With PBE0-D3(BJ)//ωB97X-D3(BJ), we obtain for gaseous Mo(MeCp)⁻ (septet, anion of: (methylcyclopentadienyl)molybdenum) (remark: the singlet is spin-contaminated, so the true gap may differ much) an electronic energy of the singlet relative to the septet of 0.71 eV.